PBEsol predicts that Ba2LaAg5O6 in C2/m has an average first-shell bond length around the O site of 2.441 Å.
rev-vdW-DF2 predicts that MnPO3 in C2/m has an average first-shell bond length around the O site of 1.565 Å.
PBEsol gives FeTi2O3Se in Cm an average first-shell bond length around the O site of 2.106 Å.
LDA predicts that BeCd4Zn3O8 in Pm has an average first-shell bond length around the O site of 2.007 Å.